{"formula": "monoclinic Rb2TlInO4", "sg": "P2/m, monoclinic", "case": "neutral indium vacancy, 32 atoms per supercell", "xc": "PBE0", "calculated highest occupied to lowest unoccupied eigenvalue gap [eV]": 0.000, "total spin moment per cell [μB]": 3, "max. atomic spin moment m_s [μB]": 0.282}
{"formula": "rhombohedral sodium lanthanum titanate", "sg": "R3, rhombohedral", "case": "neutral titanium antisite on the sodium site, 40-atom supercell, referenced to the pure elements", "xc": "r2SCAN+D3(BJ)", "formation energy E_f [eV]": 0.61}
{"formula": "cubic WCr2", "sg": "Fd-3m, cubic", "case": "neutral chromium antisite on the tungsten site, 24 atoms per supercell", "xc": "PBEsol", "average nearest-neighbor outward relaxation at the defect site [angstrom]": -0.020, "maximum atomic displacement in the host lattice [angstrom]": 0.025}
{"formula": "(0001) hexagonal BaAu3Bi3 surface", "sg": "P6_3/m, hexagonal", "case": "film thickness 12.0 Å", "xc": "MVS", "electron work function [eV]": 3.65}
{"formula": "cubic MgIrAgIn", "sg": "F-43m, cubic", "xc": "OFR2", "N(E) within ~0.2 eV of E_F [states/eV per atom]": 0.399, "average Fermi velocity [10⁵ m/s]": 7.933}
{"formula": "monoclinic Sr2SnS3", "sg": "C2/c, monoclinic", "xc": "PBEsol", "calculated band gap [eV]": 1.77}
{"formula": "Mg3N2", "sg": "Ia-3", "xc": "AK13", "calculated max. energy gap near E_F [eV]": 2.569, "calculated highest occupied to lowest unoccupied eigenvalue gap [eV]": 2.569, "experiment": "band gap 2.8 eV (anti-bixbyite)"}
{"formula": "Zr2S3Se", "sg": "C2/m", "xc": "PET-OMat-S+D3(BJ) (machine-learned potential)", "remark": "without LO-TO splitting", "highest phonon wavenumber at q = 0 (without LO–TO splitting) [1/cm]": 324}